First-principles data

transition-state theory on HSE06-D3(BJ)//r2SCAN+rVV10 gives the reaction N-H* + SiH3(nBu) → N-SiH2(nBu)* + H2 (SiH3(nBu) = butylsilane) on amorphous Si3N4 surface with 4.3 NH2 nm⁻² and 4.3 NH nm⁻² (in-plane cell area 1.16 nm², pressure of the gas 10 Pa) (remark: r2SCAN+rVV10 missed its lab check on sticking probabilities; its edge-sharing tetrahedra may be unusually reactive; one patch of a glass that a learned potential made; the slab has a lower form) an Arrhenius activation energy of the reaction from the adsorbed state at 250 °C of 1.40 eV, a log10[k(250 °C)/s⁻¹] for the adsorbed precursor state reacting of -1.9, a log10 of the reverse rate constant in s⁻¹ at 250 °C of -6.7 and a log10 of the reactive sticking coefficient at 250 °C of -12.5. transition-state theory on rev-vdW-DF2//r2SCAN+rVV10 predicts that the reaction RuO4 → RuO3* + O* at a full inhibitor layer of CF3COOH (bound by CF3COOH → C2O2F3* + ½ H2; 5.6 per nm²) on clean TiN(100) surface (in-plane cell area 1.78 nm², pressure of the gas 10 Pa) (remark: not checked against measurements; from a constrained structure, not a true saddle; its electronic state is in doubt; other bonds change too; the inhibitors move aside, over an unknown barrier; the top may be a constrained point on the way into the layer; with estimated vibrations) has an Arrhenius activation energy of the reaction from the adsorbed state at 250 °C of 2.57 eV, a log10[k(250 °C)/s⁻¹] for the adsorbed precursor state reacting of -13.0 and a log10(r_fwd / s⁻¹) per site at 250 °C, reverse reaction neglected of -23.5. transition-state theory on optB88-vdW//r2SCAN+rVV10 gives the reaction Ru(EtCp)2 → C14H17Ru* + H* (by C-H scission; Ru(EtCp)2 = bis(ethylcyclopentadienyl)ruthenium) at a full inhibitor layer of aniline (bound by aniline → C6H6N* + ½ H2; 2.6 per nm²), less one molecule per cell, on clean (110) surface of molybdenum (in-plane cell area 1.54 nm², pressure of the gas 10 Pa) (remark: not checked against measurements; with estimated vibrations) an Arrhenius activation energy of the reaction from the adsorbed state at 250 °C of 0.19 eV, a log10[k(250 °C)/s⁻¹] for the adsorbed precursor state reacting of 11.3, a log10 of the reverse rate constant in s⁻¹ at 250 °C of 3.7 and a log10 of the reactive sticking coefficient at 250 °C of 0.0. transition-state theory on optB88-vdW//r2SCAN+rVV10 predicts that the reaction O-H* + HfCl4 → O-HfCl3* + HCl at a full inhibitor layer of ethanol (bound by EtOH + OH* → C2H5O* + H2O; 4.7 per nm²), less one molecule per cell, on amorphous Ta2O5 with 4.7 OH per nm² (1.27 nm² cell, gas at 10 Pa) (remark: not checked against measurements; one patch of a glass that a learned potential made; the slab has a lower form; with estimated vibrations) has an Arrhenius activation energy of the reaction from the adsorbed state at 250 °C of 0.26 eV, a log10[k(250 °C)/s⁻¹] for the adsorbed precursor state reacting of 10.6, a log10 of the reverse rate constant in s⁻¹ at 250 °C of 8.3 and a log10 of the reactive sticking coefficient at 250 °C of 0.0. transition-state theory on optB88-vdW//r2SCAN+rVV10 gives the reaction Hf(MeCp)2Me(OMe) → C14H19HfO* + H* (by C-H scission; Hf(MeCp)2Me(OMe) = methoxo(methyl)bis(methylcyclopentadienyl)hafnium) at a full inhibitor layer of butanal (bound by butanal → C4H7O* + ½ H2; 3.8 per nm²) on clean (0001) surface of ruthenium (in-plane cell area 1.57 nm², pressure of the gas 10 Pa) (remark: not checked against measurements; the inhibitors move aside, over an unknown barrier; with estimated vibrations) an Arrhenius activation energy of the reaction from the adsorbed state at 250 °C of 1.54 eV, a log10[k(250 °C)/s⁻¹] for the adsorbed precursor state reacting of -4.3 and a log10 of the reactive sticking coefficient at 250 °C of -14.3. transition-state theory on r2SCAN+rVV10 predicts that the reaction O-H* + HfCl4 → O-HfCl3* + HCl at a full inhibitor layer of butanal (bound by butanal + H* → C4H9O*; 3.0 per nm²), less one molecule per cell, on hydroxylated monoclinic ZrO2(-111), with 4.5 bridging OH per nm² (1.33 nm² cell, gas at 10 Pa) (remark: not checked against measurements; from a constrained structure, not a true saddle; the true top may be higher; with estimated vibrations) has an Arrhenius activation energy of the reaction from the adsorbed state at 250 °C of 0.52 eV, a log10 of the first-order pre-exponential factor for reaction of the adsorbed species in s⁻¹ at 250 °C of 13.1, a log10[k(250 °C)/s⁻¹] for the adsorbed precursor state reacting of 8.1 and a log10 of the reactive sticking coefficient at 250 °C of 0.0. transition-state theory on HSE06-D3(BJ)//r2SCAN+rVV10 predicts that the reaction [C4H9O3P]H* + RuCp2 → [C4H9O3P]Ru(C5H5)* + CpH (RuCp2 = bis(cyclopentadienyl)ruthenium) at a full inhibitor layer of butylphosphonic acid (bound by BuPO3H2 + OH* → PC4H10O3* + H2O; 0.7 per nm²) on methylated amorphous SiO2 as a model for SiOCH, with 2.8 Si–CH3 nm⁻² and 1.4 OH nm⁻² (in-plane cell area 1.45 nm², pressure of the gas 10 Pa) (remark: not checked against measurements; one patch of a glass that a learned potential made; the slab may have a lower form; with estimated vibrations) has an Arrhenius activation energy of the reaction from the adsorbed state at 250 °C of 2.31 eV, a log10[k(250 °C)/s⁻¹] for the adsorbed precursor state reacting of -10.2, a log10 of the reverse rate constant in s⁻¹ at 250 °C of 5.7, a −kB d ln k_des/d(1/T) of the gaseous product at 250 °C of 1.00 eV, a log10 of the desorption rate constant of the gaseous product in s⁻¹ at 250 °C of 8.9 and a log10 of the reactive sticking coefficient at 250 °C of -19.4. transition-state theory on rev-vdW-DF2//r2SCAN+rVV10 gives the reaction HfCp(NMe2)3 → C11H22HfN3* + H* (by C-H scission; HfCp(NMe2)3 = (cyclopentadienyl)tris(dimethylamido)hafnium) at a full inhibitor layer of C6H6 (bound by C6H6 → C6H5* + ½ H2; 2.7 per nm²), less one molecule per cell, on clean (110) surface of tungsten (in-plane cell area 1.48 nm², pressure of the gas 10 Pa) (remark: not checked against measurements; with estimated vibrations) an Arrhenius activation energy of the reaction from the adsorbed state at 250 °C of 1.27 eV, a log10[k(250 °C)/s⁻¹] for the adsorbed precursor state reacting of 0.9, a log10 of the reverse rate constant in s⁻¹ at 250 °C of 2.0 and a log10 of the reactive sticking coefficient at 250 °C of -5.2. transition-state theory on r2SCAN+rVV10 gives the reaction O-H* + AlMe2(OiPr) → O-AlMe2* + iPrOH (AlMe2(OiPr) = isopropoxodimethylaluminium) on a-Al2O3 (7.2 OH/nm²) (in-plane cell area 1.11 nm², pressure of the gas 10 Pa) (remark: this method missed its lab check on sticking probabilities; an unconfirmed saddle; includes a surface proton's move; one patch of a glass that a learned potential made; the slab has a lower form; with estimated vibrations) an Arrhenius activation energy of the reaction from the adsorbed state at 250 °C of 0.25 eV, a log10 of the first-order pre-exponential factor for reaction of the adsorbed species in s⁻¹ at 250 °C of 13.7, a log10[k(250 °C)/s⁻¹] for the adsorbed precursor state reacting of 11.3 and a log10 of the reverse rate constant in s⁻¹ at 250 °C of 12.7. transition-state theory on r2SCAN+rVV10 gives the reaction O-H* + Hf(MeCp)2Me(OMe) → O-Hf(MeCp)2(OMe)* + CH4 (Hf(MeCp)2Me(OMe) = methoxo(methyl)bis(methylcyclopentadienyl)hafnium) at a full inhibitor layer of acetylacetone (enol) (bound by Hacac + OH* → C5H7O2* + H2O; 3.3 per nm²), less one molecule per cell, on a-HfO2 (6.7 OH/nm²) (in-plane cell area 1.19 nm², pressure of the gas 10 Pa) (remark: not checked against measurements; an unconfirmed saddle; one patch of a glass that a learned potential made; with estimated vibrations) an Arrhenius activation energy of the reaction from the adsorbed state at 250 °C of 1.91 eV, a log10 of the first-order pre-exponential factor for reaction of the adsorbed species in s⁻¹ at 250 °C of 10.1, a log10[k(250 °C)/s⁻¹] for the adsorbed precursor state reacting of -8.3, a log10 of the reverse rate constant in s⁻¹ at 250 °C of -7.4 and a log10 of the reactive sticking coefficient at 250 °C of -19.9. transition-state theory on r2SCAN+rVV10 predicts that the reaction IiPr → C9H15N2* + H* (by C-H scission; IiPr = 1,3-diisopropylimidazol-2-ylidene) on clean (111) surface of copper (in-plane cell area 1.48 nm², pressure of the gas 10 Pa) (remark: this method missed its lab check on sticking probabilities) has an Arrhenius activation energy of the reaction from the adsorbed state at 250 °C of 1.20 eV, a log10 of the first-order pre-exponential factor for reaction of the adsorbed species in s⁻¹ at 250 °C of 12.5, a log10[k(250 °C)/s⁻¹] for the adsorbed precursor state reacting of 0.9, a log10 of the reverse rate constant in s⁻¹ at 250 °C of 5.5 and a log10 of the reactive sticking coefficient at 250 °C of 0.0. transition-state theory on r2SCAN+rVV10 predicts that the reaction O-H* + HfCl4 → O-HfCl3* + HCl at a full inhibitor layer of ethanol (bound by EtOH + OH* → C2H5O* + H2O; 4.1 per nm²), less one molecule per cell, on a-TiO2 (4.1 OH/nm²) (in-plane cell area 1.46 nm², pressure of the gas 10 Pa) (remark: not checked against measurements; from a constrained structure, not a true saddle; one patch of a glass that a learned potential made; the products lie above the transition state; with estimated vibrations) has an Arrhenius activation energy of the reaction from the adsorbed state at 250 °C of 0.93 eV, a log10 of the first-order pre-exponential factor for reaction of the adsorbed species in s⁻¹ at 250 °C of 13.1, a log10[k(250 °C)/s⁻¹] for the adsorbed precursor state reacting of 4.1 and a log10 of the reactive sticking coefficient at 250 °C of 0.0. transition-state theory on HSE06-D3(BJ)//r2SCAN+rVV10 predicts that the reaction O-H* + MoF6 → O-MoF5* + HF on native oxide of tungsten, modeled as amorphous WO3 with 4.1 OH per nm² (in-plane cell area 1.46 nm², pressure of the gas 10 Pa) (remark: r2SCAN+rVV10 missed its lab check on sticking probabilities; an upper limit; one patch of a glass that a learned potential made; with estimated vibrations) has an Arrhenius activation energy of the reaction from the adsorbed state at 250 °C of 0.80 eV, a log10[k(250 °C)/s⁻¹] for the adsorbed precursor state reacting of 3.1 and a log10 of the reactive sticking coefficient at 250 °C of -9.0. transition-state theory on HSE06-D3(BJ)//r2SCAN+rVV10 predicts that the reaction N-H* + MoO2(acac)2 → N-MoO2(acac)* + Hacac (MoO2(acac)2 = bis(acetylacetonato)dioxomolybdenum) on AlN(0001) with a mixed 3:1 NH2:NH3 termination, one group on every top Al atom (in-plane cell area 1.00 nm², pressure of the gas 10 Pa) (remark: r2SCAN+rVV10 missed its lab check on sticking probabilities; a higher saddle may lie on the way; an unconfirmed saddle; an upper limit; crowded by its periodic images; from a constrained structure, not a true saddle; the polar slab has an unscreened field) has an Arrhenius activation energy of the reaction from the adsorbed state at 250 °C of 1.62 eV and a log10[k(250 °C)/s⁻¹] for the adsorbed precursor state reacting of -3.9. transition-state theory on r2SCAN+rVV10 gives the reaction O-H* + Hf(NMe2)4 → O-Hf(NMe2)3* + HNMe2 (Hf(NMe2)4 = tetrakis(dimethylamido)hafnium) at a full inhibitor layer of aniline (bound by aniline + OH* → C6H6N* + H2O; 3.6 per nm²) on wurtzite CoO(0001) with 5.7 bridging OH per nm² (a model of cobalt's native oxide) (1.40 nm² cell, gas at 10 Pa) (remark: not checked against measurements; with estimated vibrations) an Arrhenius activation energy of the reaction from the adsorbed state at 250 °C of 1.10 eV, a log10 of the first-order pre-exponential factor for reaction of the adsorbed species in s⁻¹ at 250 °C of 7.8, a log10[k(250 °C)/s⁻¹] for the adsorbed precursor state reacting of -2.8 and a log10 of the reactive sticking coefficient at 250 °C of -15.2.